Calculated properties

Within PBEsol+DMFT, Ti3RhMnCo in I4/mmm, No. 139 is found to have a max. long-lived d moment (PM state) of 0.432 Bohr magnetons, a max. instantaneous d moment of 1.819 Bohr magnetons and a mass enhancement m*/m of 1.429.

Pb4STe3 in R-3m, No. 166 was studied in SCAN, where its ΔHf equals -0.4 eV/atom.

Within DFT-LDA, HfPdGe in F-43m is found to have a ΔHf of -0.8 eV/atom.

CuGaSn2O6 in R3, No. 146 (lattice parameters set to CuAlSn2O6 values) was studied in r2SCAN+rVV10, where its theoretical electronic band gap equals 0.0 eV.

Within r2SCAN+D3(BJ), SrMnAs in P4/nmm, No. 129 (remark: not the ground state; doubtful: it relaxed to a cell whose proportions differ from the given one's by over 8%) is found to have a stiffness matrix element C13 of 18.29 GPa, a stiffness matrix element C33 of 13.64 GPa, a stiffness matrix element C44 of 20.21 GPa, a largest atomic spin magnetic moment of 4.120 Bohr magnetons, a polycrystalline Poisson's ratio ν (Hill average) of 0.175 and a polycrystalline longitudinal sound velocity of 3.349 km s⁻¹.

Within r2SCAN meta-GGA, NaLi2YP2 in P-3m1, No. 164 is found to have a density ρ of 2.962 g/cm3, a mean nearest-neighbor separation of 2.595 angstrom, a cell parameter a of 4.179 angstrom, a lattice parameter c of 6.960 angstrom and a mean distance between the phosphorus site and the 3 closest atoms of 2.483 angstrom.

Within N12-SX, Y2InGa in Amm2 (remark: doubtful) is found to have an average electron speed at the Fermi level of 4.277 10⁵ m/s.

Within r2SCAN meta-GGA, ZrTiCo2Cu2In2 in P-4m2, No. 115 (ε_biax = -1.6% in the (110) plane) is found to have a cell parameter a of 4.391 angstrom, a lattice parameter c of 6.147 angstrom, a density ρ of 8.603 g/cm3, a mean nearest-neighbor separation of 2.653 angstrom, a min. In–1NN distance of 2.625 angstrom and a largest In–ligand distance in the first coordination shell of 3.163 angstrom.

Within DFT (PBEsol), FeCu4S4 in I-42m, No. 121 (external pressure of 4.5 GPa) is found to have a cell volume per atom of 15 Å³ per atom.

Within r2SCAN+SOC, Mo3Ru in P2/m, No. 10 (remark: doubtful: it includes the strain energy of another functional's geometry) is found to have a ΔHf of 0.1 eV/atom.

Within HISS+SOC, Pb2Zn2SSe3 in R3m, No. 160 (lattice parameters set to Hg2Zn2SSe3 values) is found to have a theoretical electronic band gap of 0.7 eV.

Ca2BiSb2 in Immm, No. 71 (ε_biax = +2.4% in the (100) plane) was studied in rev-vdW-DF2, where its cell volume per atom equals 32 Å³ per atom.

Ru4HfSi3 in Im-3m, No. 229 was studied in r2SCAN meta-GGA, where its density ρ equals 10.32 g/cm3, its mean nearest-neighbor separation equals 2.592 angstrom, its cell parameter a equals 5.987 angstrom, its average bond length from Si to its 8 closest atoms equals 2.592 angstrom and its average bond length from Hf to its 8 closest atoms equals 2.592 angstrom.

W4Mo in Fmmm, No. 69 was studied in BLYP, where its theoretical electronic band gap equals 0.0 eV.

Within DFT (PBEsol), tetragonal Ag2CdI4 in I-42m, No. 121 (+2.4% (100) biaxial strain, out-of-plane dimension fixed) is found to have a theoretical electronic band gap of 1.7 eV.

rocksalt SrO was studied in sX-LDA (remark: doubtful: the cell isn't fully relaxed), where its theoretical electronic band gap equals 4.5 eV. Experimentally, it has a band gap of 5.77 eV.